DFT results

## theta-Al2O3, F–F complex (F_O–F_O), lowest formation energy configuration for each q
r2SCAN results
remark: not checked against measurements
lowest principal value of the elastic dipole (positive if it expands the crystal) (charge 0): 3.5 eV
middle principal value of the elastic dipole (positive if it expands the crystal) (charge 0): 8.7 eV
highest principal value of the elastic dipole (positive if it expands the crystal) (charge 0): 11.2 eV

## aqueous Zr(OH)3-OZr(OH)3 + HF2⁻ reaction (Zr–O cleavage, ZrO2 cluster model), 2 extra explicit H2O, [etchant] = 1 M, incoming ligand coordinates to the metal first
r2SCAN-D4/SMD//B3LYP-D4 results
remark: this method missed its lab check; includes the metal's uptake of water; the metal may hold too few waters; forms with a further bridge, which can be much lower, were left out
Gibbs energy of the third intermediate relative to the separated reactants (with the bond whole and a new group other than water on the metal, 25 °C): -140.6 kJ/mol
Gibbs energy of the fourth transition state relative to the separated reactants (Zr-O breaks, 25 °C): -85.4 kJ/mol
Gibbs energy of the product complex relative to the separated reactants (25 °C): -97.8 kJ/mol

## Ga2O3 in the amorphous state, Ga atom (bonded to 4 O at 1.82 to 1.87 Å), defect-free, melt-quenched sample 7
r2SCAN with semicore states results
remark: such values missed their lab check; a learned potential made the glass
quadrupole coupling C_Q of ⁷¹Ga: -15.7 MHz

## N on O's site near the interface of Al2O3 on Al0.25Ga0.75N(0001), 2.9 Å into the amorphous Al2O3 from interface 2, the N face, (000-1), of Al0.25Ga0.75N against Al2O3, at a site bonded to 3 Al
TASK results
remark: one site in one model; shallow levels aren't counted; includes a wider rearrangement of the stack; a more oxidized form may be more stable; its depth differs with its charge
stable charge with the Fermi level at the VBM of Al0.25Ga0.75N: 3 e
stable charge with the Fermi level at the CBM of Al0.25Ga0.75N: -1 e

## amorphous In-Ga oxide (In:Ga = 1:2), metal atom (of those within 4 Å) whose 1s level changes most at an O vacancy (charge +2)
r2SCAN ΔSCF results
remark: not checked against measurements; a learned potential made the glass; some sites include a lasting rearrangement of the glass
scatter (1σ) of the core-level Ga 2p binding-energy shift (over 21 sites where that is Ga): 0.38 eV
scatter (1σ) of the core-level In 3d binding-energy shift (over 16 sites where that is In): 0.29 eV

## MoOCl adsorbate on the silicon-terminated (110) face of Mo3Si already covered by 14.8 additional silicon atoms per square nanometer, in-plane cell area 1.35 nm²
rev-vdW-DF2 results
remark: an adsorbed state may be short-lived; the layer has a lower arrangement that the search missed
net Bader charge on the adsorbate: -1.10 e
work function change on adsorption: 0.56 eV
highest harmonic wavenumber of the adsorbate: 703 cm-1

## hydrogenated amorphous SiC with 42 atomic percent hydrogen (simulated as Si40C44H60), reaction Si-H + HBr → Si-Br + H2 of one molecule with one Si-H bond, at one 1.5 Å bond picked for a low transition state, with the attacked Si bonded to 1 H and 3 C, and the leaving H to 1 Si, at the transition state
r2SCAN+rVV10 results
remark: the glass is a bond-switching model
imaginary wavenumber with the rest of the glass held still: 39 cm-1
distance from the attacked Si to the leaving H: 3.00 Å
distance from the attacked Si to the molecule's Br: 3.24 Å
distance from the molecule's Br to the transferred H: 2.51 Å
distance from the leaving H to the transferred H: 0.75 Å

## Sb monomer at an A step (square microfacet) on Pd(111)
transition-state theory on RPBE with PBEsol's prefactor results
remark: the same calculation in r2SCAN+rVV10 missed its lab check on barriers; the slab's magnetism may be an artefact
rate per path of hopping on the terrace (25 °C): 5.5e+10 s⁻¹

## amorphous In-Ga-Zn oxide (In:Ga:Zn = 2:1:3), O atom (bonded to 2 In and 1 Zn; 3.16 Å from the defect) at interstitial H (charge -1; as H on metal; nearest metals Ga at 1.6 Å, Zn at 1.9 Å, Zn at 3.1 Å, In at 3.2 Å and In at 3.3 Å)
r2SCAN results
remark: such values missed their lab check; a learned potential made the glass; usually not the lowest form at this charge; includes a lasting rearrangement of the glass
quadrupole coupling C_Q of ¹⁷O: 5.08 MHz
field-gradient asymmetry η: 0.71

## TaC in Fm-3m, vacancy-assisted Cd migration, occupying the C lattice site, associated with a missing C atom
r2SCAN results
Bader charge of Cd (at the transition state): -0.43 e
magnetic moment of Cd (at the transition state): 0 μB
relaxation volume (at the transition state): 20.2 Å³
shortest Cd-C distance (at the transition state): 2.12 Å
shortest Cd-Ta distance (at the transition state): 2.49 Å

## clean Ge(001)-2×1, reaction SbH3(g) → SbH2* + H* (dissociative adsorption; SbH2 goes to the Ge atom and H to the Sn atom) at neighbouring atoms of two dimers in one row (bare Ge and bare Sn), 2.56 nm² cell
transition-state theory on r2SCAN+rVV10 results
remark: this method missed its lab check on barriers; a barrierless path may exist
log10 of the rate of crossing the barrier in s⁻¹ (from the gas at 1 Torr, per free site, 500 °C): 4.4
log10 of the rate constant of crossing the barrier in s⁻¹ (from the adsorbed state, 300 °C): 8.8
log10 of the rate constant of crossing the barrier in s⁻¹ (from the adsorbed state, 400 °C): 9.3
log10 of the rate constant of crossing the barrier in s⁻¹ (from the adsorbed state, 500 °C): 9.6

## the reaction Si3H8* + F* → SiH3SiH2SiH2* + HF* on Si-terminated tetragonal WSi2(112) precovered with 14.5 F per nm², 1.24 nm² cell
rev-vdW-DF2 results
remark: this method missed its lab check on clean surfaces' barriers; the layer has a lower arrangement that the search missed; the surface itself rearranges; the layer rearranges into a lower form than its reference; may include a further rebuilding of the surface
energy of the transition state less that on the clean surface, both relative to the gas: 1.56 eV